Compound & Space group & Case & Method & Remark & Electron effective mass [m_e] \\
\hline
CaCd$_{2}$As$_{2}$ & #164 & (0001) in-plane biaxial strain of -1.5% & GGA-PBE & doubtful: the gap is so narrow that the bands may be inverted & 0.03 \\
Hf3Zr2S10 & - & sheet, +1.5% uniaxial strain along a shortest lattice vector & r2SCAN meta-GGA & doubtful & 0.57 \\
demicheleite-(I) (BiSI) & #62 & - & r²SCAN+rVV10 & - & 0.35 \\
Mg$_{2}$ZnCl$_{6}$ & #12 & - & PBE+D3(BJ) & - & 0.52 \\
SnWO$_{5}$ & #107 & - & r2SCAN meta-GGA & doubtful & 1.45 \\
Pb$_{2}$ZrTiO$_{6}$ & #160 & - & DFT-LDA & - & 1.20 \\
In$_{2}$Al$_{2}$S$_{5}$O & #5 & under uniaxial strain of -2% in the [100] direction & r2SCAN meta-GGA & - & 0.19 \\
Sc$_{4}$Al$_{3}$N$_{7}$ & #166 & (0001) in-plane biaxial strain of -3% & r2SCAN meta-GGA & - & 0.37 \\
Hf2ZrSnO8 & P1 & - & r2SCAN meta-GGA & - & 1.36 \\
HfSn2GeO8 & Cm & - & vdW-DF2 & - & 0.26 \\
CsTlCl$_{3}$ & #225 & uniaxial ε_[110] = +2%, ε$_{⊥}$ = 0 & rSCAN & doubtful & 0.32 \\
GaAl3P2As2 & P3m1 & - & r²SCAN+D3(BJ) & - & 0.31 \\
rock-salt BaS & - & (001) in-plane biaxial strain of +1.5% & WC & doubtful & 0.40 \\
CsLiCrO4 & F-43m & +3% biaxial strain in the (111) plane, other dimensions held & GGA-PBE & - & 3.70 \\
PbCaTi2O6 & I-42m & - & r2SCAN meta-GGA & doubtful & 0.88 \\
Ga5PAs4 & R3m & - & GGA-PBEsol & - & 0.04 \\